Simulation summary

Within r²SCAN+rVV10, the reaction O-H* + HfCl4 → O-HfCl3* + HCl (first ligand exchange) on Si(111), with one OH on each top Si atom (1.15 nm² cell) (remark: not checked against measurements) is found to have a pre-reaction adsorption energy, negative when bound of -1.16 eV, an overall reaction energy, from separated reactants to separated products of -1.06 eV, an energy of reaction from isolated reactants to adsorbed products, before any product desorbs of -1.17 eV and a desorption energy of the gas-phase product of 0.11 eV.
The etch step (*O)3SiF + PF3(g) → (*O)2SiF2 + *OPF2 (PF3 breaking the Si-O back bond) on α-cristobalite SiO2(101) with 4.9 single silanols per nm² (1.63 nm² cell) was studied in HSE06-D3(BJ)//r²SCAN+rVV10 (remark: not checked against measurements), where its initial-state adsorption energy Ead (negative for binding) equals -0.31 eV and its product energy relative to the separated reactants equals 0.54 eV.